Within r²SCAN, barium calcium germanide (BaCaGe) (Pnma, no. 62) is found to have a density of 4.15 g/cm³, an energy above competing phases of -37 meV/atom and a cohesive energy of 3.38 eV/atom.

Sr2Ga3 (Cmcm) was studied in r²SCAN, where its density equals 4.58 g/cm³, its energy above competing phases equals 9 meV/atom, its cohesive energy equals 2.97 eV/atom and its states at Fermi level equals 0.51 per eV per atom.

D019 WIr3 (P63/mmc) was studied in r2SCAN+rVV10, where its density equals 22.01 g/cm³, its energy above competing phases equals -67 meV/atom, its cohesive energy equals 8.11 eV/atom and its states at Fermi level equals 0.49 per eV per atom.

Within r²SCAN, cubic Li3Bi is found to have a density of 5.07 g/cm³ and a cohesive energy of 2.38 eV/atom. Experimentally, Li3Bi (Fm-3m) has a density of 5.06 g/cm³ (Fm-3m).

Within r²SCAN, glaserite-type Tl2MoO4 (P-3m1) is found to have a density of 6.83 g/cm³, an energy above competing phases of 9 meV/atom and a cohesive energy of 4.69 eV/atom.

lithium calcium silicide (LiCa2Si2) (C2/m, no. 12) was studied in r²SCAN, where its density equals 2.12 g/cm³, its energy above competing phases equals 36 meV/atom, its cohesive energy equals 3.50 eV/atom and its states at Fermi level equals 0.38 per eV per atom.

Within r²SCAN, lanthanum rhenium silicide (LaRe2Si2) (Imma, no. 74) is found to have a density of 10.17 g/cm³, an energy above competing phases of -35 meV/atom, a cohesive energy of 6.19 eV/atom and a states at Fermi level of 0.31 per eV per atom. When it is measured, the density is 10.42 g/cm³ (single crystal, X-ray density, X-ray diffraction).

Within r²SCAN, calcium nickel boride (Ca3Ni7B2) (R-3m, no. 166) is found to have a density of 5.80 g/cm³, an energy above competing phases of -31 meV/atom, a cohesive energy of 4.57 eV/atom and a states at Fermi level of 0.21 per eV per atom.

lithium silver fluoride (LiAg2F4) (Fddd, no. 70) was studied in r²SCAN, where its density equals 5.29 g/cm³, its energy above competing phases equals 43 meV/atom, its cohesive energy equals 3.30 eV/atom and its states at Fermi level equals 0.24 per eV per atom.

barium indium arsenide (Ba3InAs3) (Pnma, no. 62) was studied in r2SCAN+rVV10, where its density equals 5.36 g/cm³, its energy above competing phases equals -36 meV/atom and its cohesive energy equals 3.88 eV/atom.

CoC2PO4NH6 (P-1, no. 2) was studied in r2SCAN+rVV10, where its density equals 2.53 g/cm³, its energy above competing phases equals 85 meV/atom and its cohesive energy equals 4.56 eV/atom.

Within r²SCAN, TiFeP (Pnma) is found to have a density of 5.93 g/cm³, an energy above competing phases of 16 meV/atom, a cohesive energy of 5.23 eV/atom and a states at Fermi level of 0.58 per eV per atom.

calcium lanthanum hydride (Ca3LaH8) (Pm-3m, no. 221) was studied in r²SCAN, where its density equals 2.69 g/cm³, its energy above competing phases equals 28 meV/atom, its cohesive energy equals 3.07 eV/atom and its states at Fermi level equals 0.17 per eV per atom.

CrVS3 (P21/m) was studied in r²SCAN, where its density equals 3.79 g/cm³, its energy above competing phases equals 11 meV/atom and its cohesive energy equals 4.53 eV/atom.

SrAl2S4 (Fddd) was studied in r²SCAN, where its density equals 2.72 g/cm³, its energy above competing phases equals -91 meV/atom and its cohesive energy equals 4.67 eV/atom.

Within r2SCAN+U, ferberite (FeWO4) (P2/c) is found to have a density of 7.46 g/cm³ and an energy above competing phases of -78 meV/atom. As measured, it has a density of 7.5 g/cm³ (ferberite, specific gravity).

HfCuGa intermetallic (P6_3/mmc, no. 194) was studied in r²SCAN, where its density equals 10.81 g/cm³, its energy above competing phases equals 44 meV/atom, its cohesive energy equals 4.79 eV/atom and its states at Fermi level equals 0.63 per eV per atom.

Within r²SCAN, LiV3O6 (R3) is found to have a density of 4.45 g/cm³, an energy above competing phases of 34 meV/atom and a cohesive energy of 5.87 eV/atom.

lithium thallium chloride (LiTlCl4) (C2/m, no. 12) was studied in r2SCAN+rVV10, where its density equals 4.11 g/cm³, its energy above competing phases equals 1 meV/atom and its cohesive energy equals 2.87 eV/atom.

Within r2SCAN+rVV10, Ag3BiTe4 (C2/m) is found to have a density of 7.96 g/cm³, an energy above competing phases of 42 meV/atom, a cohesive energy of 2.85 eV/atom and a states at Fermi level of 0.38 per eV per atom.

Within r²SCAN, cubic TiC is found to have a density of 4.91 g/cm³, an energy above competing phases of -48 meV/atom, a cohesive energy of 7.13 eV/atom and a states at Fermi level of 0.12 per eV per atom. In the lab, TiC (Fm-3m) shows a density of 4.9 g/cm³ (whisker) and a cohesive energy of 7.3 eV per atom (rock salt).

Cu1 Sb1 Te1 (Pbcn, no. 60) was studied in r²SCAN, where its density equals 6.09 g/cm³, its energy above competing phases equals 6 meV/atom and its cohesive energy equals 2.98 eV/atom.

Within r2SCAN+rVV10, BeFeTe2 (P-4m2) is found to have a density of 5.35 g/cm³, an energy above competing phases of 108 meV/atom and a cohesive energy of 3.63 eV/atom.

Within r2SCAN+D4, C2H6Te2 (C2/c) is found to have a density of 3.34 g/cm³ and an energy above competing phases of 136 meV/atom.